Computed values

According to DD-r2SCAN, interstitial Be in diamond cubic Si [Fd-3m] (net spin 1 μB at charge +1 and 0 μB at charge 0, in a metastable form at charge 0) has a total mass-weighted distortion ΔQ (+1/0) of 0.77 amu^½ Å and a maximum displacement of any atom between the q = +1 and q = 0 geometries of 0.04 angstrom.